Calculated properties

Crystal; Symmetry; System; Functional; Calculated photodiode Eg [eV]
Cs2Sn2O3; I213; wavelength: 355, thickness: 2000, diameter: 50, bias: 3, gap: HSE06, bands: semilocal; HSE06, with r2SCAN's spin-orbit correction; 2.05
ScWN3; R-3, no. 148; wavelength: 355, thickness: 2000, diameter: 80, bias: 5, gap: HSE06, bands: semilocal; HSE06, with r2SCAN's spin-orbit correction; 2.74
Sc3GaO6; R-3, no. 148; -; HSE06, with r2SCAN's spin-orbit correction; 6.26